[DFT (r2SCAN)] Pt4Cu3Ge in I4/mmm, tetragonal: resistivity times mean free path along worst axis = 11.9 ×10⁻¹⁶ Ω m²
[DFT (r2SCAN)] La2Ni4SnP3 in P-4m2, tetragonal: resistivity times mean free path along worst axis = 27.5 ×10⁻¹⁶ Ω m²
[DFT (r2SCAN)] Y3Ni2In4 in P-6, hexagonal: resistivity times mean free path along worst axis = 79.6 ×10⁻¹⁶ Ω m²
[DFT (r2SCAN)] LaIr4In6 in I-42m, tetragonal: resistivity times mean free path along worst axis = 35.9 ×10⁻¹⁶ Ω m²
[DFT (r2SCAN)] NiCuSn2 in P21/m, monoclinic: resistivity times mean free path along worst axis = 16.0 ×10⁻¹⁶ Ω m²
[DFT (r2SCAN)] Ba3Ga5 in Cmcm: resistivity times mean free path along worst axis = 56.0 ×10⁻¹⁶ Ω m²
[DFT (r2SCAN)] Y2Ir4CuGe3 in P-4m2, tetragonal: resistivity times mean free path along worst axis = 31.2 ×10⁻¹⁶ Ω m²
[DFT (r2SCAN)] Ag5Al6 in C2/m, monoclinic: resistivity times mean free path along worst axis = 16.2 ×10⁻¹⁶ Ω m²